Simulation summary

Formula  Space group  Case  observed  Method  Remark  Result
Ga₂AlP₃  I4̄m2, tetragonal  (001) biaxial strain, ε = +1.5%  -  PET-OMat-S (machine-learned potential)  -  lattice thermal conductivity (κ_xx + κ_yy + κ_zz)/3 at 300 K 38.22 W m-1 K-1; κ_lat ⊥ c at 300 K 42.52 W m-1 K-1; isotropic average of the lattice thermal conductivity tensor at 300 K in the absence of isotopic disorder 39.26 W m-1 K-1
geikielite (MgTiO3)  R-3  -  thermal conductivity = 7.53 W/(m K) (commercial dielectric ceramic grade), thermal conductivity = 6.7 W/(m K) (ceramic, 298 K, 1.7% porosity)  PET-OMat-S (machine-learned potential)  -  lattice thermal conductivity (κ_xx + κ_yy + κ_zz)/3 at 300 K 9.133 W m-1 K-1; κ_lat ⊥ c at 300 K 9.453 W m-1 K-1; lattice thermal conductivity in the c direction at 300 K 8.493 W m-1 K-1; isotropic average of the lattice thermal conductivity tensor at 300 K in the absence of isotopic disorder 9.214 W m-1 K-1
GaAl6BN8  F-43m  at 6 GPa  -  PET-MAD-S 1.6 (machine-learned potential)  -  lattice thermal conductivity (κ_xx + κ_yy + κ_zz)/3 at 300 K 58.64 W m-1 K-1; isotropic average of the lattice thermal conductivity tensor at 300 K in the absence of isotopic disorder 60.66 W m-1 K-1
wolframite-type magnesium molybdate  -  -  -  DFT-PBEsol  doubtful: two programs disagree under PBEsol  lattice thermal conductivity (κ_xx + κ_yy + κ_zz)/3 at 300 K 6.286 W m-1 K-1; isotropic average of the lattice thermal conductivity tensor at 300 K in the absence of isotopic disorder 6.383 W m-1 K-1
B3 beryllium selenide  -  -  -  PET-OMat-S (machine-learned potential)  -  lattice thermal conductivity (κ_xx + κ_yy + κ_zz)/3 at 300 K 110.0 W m-1 K-1; isotropic average of the lattice thermal conductivity tensor at 300 K in the absence of isotopic disorder 268.7 W m-1 K-1
CaMg2Al6C6  P-31m  -  -  PET-MAD-S 1.6 (machine-learned potential)  -  lattice thermal conductivity (κ_xx + κ_yy + κ_zz)/3 at 300 K 12.49 W m-1 K-1; κ_lat ⊥ c at 300 K 14.21 W m-1 K-1; lattice thermal conductivity in the c direction at 300 K 9.059 W m-1 K-1; isotropic average of the lattice thermal conductivity tensor at 300 K in the absence of isotopic disorder 12.70 W m-1 K-1
MgZn₂O₃  P3m1, trigonal  -  -  DFT-r2SCAN  -  lattice thermal conductivity (κ_xx + κ_yy + κ_zz)/3 at 300 K 36.97 W m-1 K-1; κ_lat ⊥ c at 300 K 40.70 W m-1 K-1; lattice thermal conductivity in the c direction at 300 K 29.51 W m-1 K-1; isotropic average of the lattice thermal conductivity tensor at 300 K in the absence of isotopic disorder 39.95 W m-1 K-1
ScAgTe₂  P4̄2₁m, tetragonal  -  -  PET-OMat-S (machine-learned potential)  -  lattice thermal conductivity (κ_xx + κ_yy + κ_zz)/3 at 300 K 1.050 W m-1 K-1; κ_lat ⊥ c at 300 K 1.101 W m-1 K-1; lattice thermal conductivity in the c direction at 300 K 0.948 W m-1 K-1; isotropic average of the lattice thermal conductivity tensor at 300 K in the absence of isotopic disorder 1.052 W m-1 K-1
InAlPAs  Pmm2, orthorhombic  -  -  PET-OMAD-S (machine-learned potential)  -  lattice thermal conductivity (κ_xx + κ_yy + κ_zz)/3 at 300 K 21.32 W m-1 K-1; isotropic average of the lattice thermal conductivity tensor at 300 K in the absence of isotopic disorder 21.37 W m-1 K-1
GaAl2P3  Cmc21  -  -  PET-MAD-S 1.6 (machine-learned potential)  -  lattice thermal conductivity (κ_xx + κ_yy + κ_zz)/3 at 300 K 43.08 W m-1 K-1; isotropic average of the lattice thermal conductivity tensor at 300 K in the absence of isotopic disorder 43.92 W m-1 K-1
zinc monoxide  -  (101̄0) biaxial strain, ε = -1.5%  unstrained ZnO (P63mc): thermal conductivity = 54 W/(m K) (single crystal, along c, 300 K); unstrained ZnO (wurtzite, P63mc): thermal conductivity = 0.54 W/(cm K) (300 K), thermal conductivity = 60 W/(m K) (in the basal plane)  PET-MAD-S 1.6 (machine-learned potential)  -  lattice thermal conductivity (κ_xx + κ_yy + κ_zz)/3 at 300 K 51.98 W m-1 K-1; κ_lat ⊥ c at 300 K 48.44 W m-1 K-1; lattice thermal conductivity in the c direction at 300 K 59.08 W m-1 K-1; isotropic average of the lattice thermal conductivity tensor at 300 K in the absence of isotopic disorder 58.56 W m-1 K-1
sodium metathioantimonite  C2/c, monoclinic  -  -  DFT-r2SCAN  -  lattice thermal conductivity (κ_xx + κ_yy + κ_zz)/3 at 300 K 1.479 W m-1 K-1; isotropic average of the lattice thermal conductivity tensor at 300 K in the absence of isotopic disorder 1.485 W m-1 K-1